Simulation summary

BeHgZn2Te4 (P-4m2) by DD-r2SCANH => theoretical energy band gap 1.90 eV
LiAgF2 (P63/mmc) by evGW0@r2SCAN => theoretical energy band gap 4.41 eV
MnP-type ZrTe (Pnma) by PBEsol => theoretical energy band gap 0.00 eV
Al4N3P (Pm), +3% biaxial strain in the (001) plane by HISS => theoretical energy band gap 2.17 eV